PBEsol run on VAl in P-6m2, +4.5% biaxial strain in the (0001) plane finished: lattice strain Δd/d_0 of the (0001) planes = -1.937 %
PBE run on SiO2 in P6222, -2% biaxial strain in the (0001) plane finished: lattice strain Δd/d_0 of the (0001) planes = 2.326 %